DFT results

- Sr₂MgIn₇ (space group P4̄m2, No. 115): BEEF-vdW density of states N(E) averaged over approximately E_F ± 0.4 eV 0.330 states/eV per atom
- Y₄HfN₅ (space group I4/m, No. 87): DFT-PBEsol density of states N(E) averaged over approximately E_F ± 0.4 eV 0.138 states/eV per atom
- ordered Sn₀.₂₅Ge₀.₇₅ (space group R3m, No. 160), P_Ge (next to 4 Ge), dopant: P, 8.33%: DFT (LDA) density of states N(E) averaged over approximately E_F ± 0.4 eV 0.167 states/eV per atom
- MgTaRuCo (space group F4̄3m, No. 216), Ni_Co, 1 in every 8 substituted: MS0 density of states N(E) averaged over approximately E_F ± 0.4 eV 0.369 states/eV per atom
- NbRu (space group P4/mmm, No. 123): rVV10 density of states N(E) averaged over approximately E_F ± 0.4 eV 1.143 states/eV per atom
- 2H-TaS₂ (space group P6₃/mmc, No. 194), Rh_Ta, 1 in every 8 substituted: optB86b-vdW (remark: doubtful: the cells may differ in a second way, such as a distortion that only some of them made, so their differences needn't come from the stated change) density of states N(E) averaged over approximately E_F ± 0.4 eV 0.406 states/eV per atom
- Cu₈GaGe₂ (space group Immm, No. 71): DFT-PBEsol density of states N(E) averaged over approximately E_F ± 0.4 eV 0.273 states/eV per atom
- Ba₄Cu₄Co₂O₄Se₃S (space group Amm2, No. 38): DFT-r2SCAN (remark: doubtful: the cells may be in different spin or electronic states, so their differences needn't come from the stated change) density of states N(E) averaged over approximately E_F ± 0.4 eV 0.172 states/eV per atom, spin polarisation near the Fermi level -60.82 %, energy relative to the composition-weighted average of Ba₂Cu₂CoO₂S₂ and Ba₂Cu₂CoO₂Se₂ in their I4/mmm forms -7.418 meV per atom
- TiTaCo₂Al₄ (space group Pmm2, No. 25), neutral Vac_Ta, 32-atom supercell: optB86b-vdW density of states N(E) averaged over approximately E_F ± 0.4 eV 0.571 states/eV per atom
- ordered Zr₀.₅Ti₀.₅TaSi₄ (space group Amm2, No. 38), neutral Ti_Si (next to 4 Si, 2 Ta and 2 Ti), 36-atom supercell: DFT-HSE06 density of states N(E) averaged over approximately E_F ± 0.4 eV 0.328 states/eV per atom
- keithconnite (Pd₂₀Te₇), N_Te (12-fold site), 1 in every 7 substituted: DFT-PBEsol density of states N(E) averaged over approximately E_F ± 0.4 eV 0.536 states/eV per atom
- CuGaGe₃ (space group P3₁21, No. 152): DFT-HSE06 density of states N(E) averaged over approximately E_F ± 0.4 eV 0.335 states/eV per atom
- W₂Ti₃V₃Si₈ (space group Pmm2, No. 25): OFR2 density of states N(E) averaged over approximately E_F ± 0.4 eV 0.569 states/eV per atom
- CrFe₄Ir (space group F4̄3m, No. 216), Co_Ir, 1 in every 4 substituted: DFT-PBEsol (remark: doubtful) density of states N(E) averaged over approximately E_F ± 0.4 eV 0.955 states/eV per atom, spin polarisation near the Fermi level 3.50 %, net μ_spin per cell 22.04 μ_B, maximum site-projected spin moment 2.054 μ_B
- Cs₂PdCuCl₆ (space group I4/mmm, No. 139), I_Cl (next to 1 Cu), 1 in every 24 substituted: DFT-PBEsol density of states N(E) averaged over approximately E_F ± 0.4 eV 0.237 states/eV per atom
- Th3P4-type La₃Te₄, I_Te, 1 in every 16 substituted: AM05 density of states N(E) averaged over approximately E_F ± 0.4 eV 0.767 states/eV per atom
- Y₂Ni₄ZnAs₃ (space group P4̄m2, No. 115): DFT-HSE06 density of states N(E) averaged over approximately E_F ± 0.4 eV 0.366 states/eV per atom
- Co₃Pt₂Ni₃ (space group P4̄m2, No. 115), neutral Pt_Ni (next to 4 Co, 4 Ni and 4 Pt), 32-atom supercell: MGGAC density of states N(E) averaged over approximately E_F ± 0.4 eV 0.679 states/eV per atom, spin polarisation near the Fermi level -59.60 %, net μ_spin per cell 35.78 μ_B, maximum site-projected spin moment 2.141 μ_B
- Fe₅MnCoNi₅ (space group Cm, No. 8): DFT-r2SCAN density of states N(E) averaged over approximately E_F ± 0.4 eV 0.663 states/eV per atom, spin polarisation near the Fermi level -59.10 %, maximum site-projected spin moment 3.574 μ_B
- Zr₄RhCo (space group I422, No. 97), neutral Bᵢ, 24-atom supercell: r²SCAN+SOC density of states N(E) averaged over approximately E_F ± 0.4 eV 0.996 states/eV per atom
- SrGa₆ (space group P4/mmm, No. 123), neutral Vac_Ga (5-fold site), 28-atom supercell: DFT-HSE06 density of states N(E) averaged over approximately E_F ± 0.4 eV 0.268 states/eV per atom
- Nb₂Sn₄S₆Se₅Cl (space group P3m1, No. 156), dopants far apart: DFT (LDA) (remark: doubtful: the average over energy may be far from the value at the Fermi level itself, and can even change the other way) density of states N(E) averaged over approximately E_F ± 0.4 eV 0.198 states/eV per atom
- Ir3InB (space group R-3m), Mg substituting for In, 1 in 7: DFT-PBEsol density of states N(E) averaged over approximately E_F ± 0.4 eV 0.398 states/eV per atom
- V₇Ni (space group I4/mmm, No. 139), Mn_Ni, 1 in every 4 substituted: DFT-r2SCAN density of states N(E) averaged over approximately E_F ± 0.4 eV 1.095 states/eV per atom
- cubic Pt₃Al, Rh_Al, 1 in every 8 substituted: DFT (LDA) density of states N(E) averaged over approximately E_F ± 0.4 eV 0.800 states/eV per atom
- Ti₅NbNi₆Ag₃ (space group Cm, No. 8), dopants far apart: rev-vdW-DF2 density of states N(E) averaged over approximately E_F ± 0.4 eV 0.861 states/eV per atom
- Hf₂ZrSnSe₈ (space group P2/m, No. 10), neutral Vac_Se (site 4 of 4), 24-atom supercell: optB88-vdW density of states N(E) averaged over approximately E_F ± 0.4 eV 0.397 states/eV per atom
- In₆N₃PAs₂ (space group P3m1, No. 156), Mg_In (site 1 of 6), 1 in every 18 substituted: DFT-r2SCAN density of states N(E) averaged over approximately E_F ± 0.4 eV 0.141 states/eV per atom
- Hf2WAl3 (space group R-3m), Si substituting for Al, 1 in 12: MS-B86bl density of states N(E) averaged over approximately E_F ± 0.4 eV 0.609 states/eV per atom
- Ca₂Ag₂CuNi₇ (space group Pm, No. 6): DFT-PBEsol density of states N(E) averaged over approximately E_F ± 0.4 eV 1.039 states/eV per atom, isotropic shear modulus μ (Hill approximation) 61.56 GPa, modulus of elasticity (Hill average) 160.0 GPa, maximum zone-centre vibrational frequency of the computational cell 304.7 cm^-1, energy relative to the composition-weighted average of CaAgCu₄ and CaAgNi₄ in their F4̄3m forms 3.330 meV per atom, ν (Hill average) 0.299
- Ta₃B₄ (space group Immm, No. 71), Nb_Ta (12-fold site), 1 in every 15 substituted: DFT-r2SCAN density of states N(E) averaged over approximately E_F ± 0.4 eV 0.261 states/eV per atom
- Ca₂Cu₃O₅ (space group Cmmm, No. 65), Ag_Ca, 1 in every 8 substituted: DFT-r2SCAN density of states N(E) averaged over approximately E_F ± 0.4 eV 0.264 states/eV per atom